Computed values

r2SCAN gives the (01-12) surface of TiVAs2 in P-3m1 a surface energy σ of 1.34 J m⁻².
r2SCAN+rVV10 gives PtIrBr₇ in P2₁/c a net magnetic moment μ of 0.00 μ_B/atom.
r2SCAN+U+rVV10 gives Cu₂CoSbO₅ in P1̄ a calculated energy gap of 0.79 eV.
r2SCAN gives ZrMo₂O₅ in P1̄ a mean atomic volume of 11.4 Å^3/atom.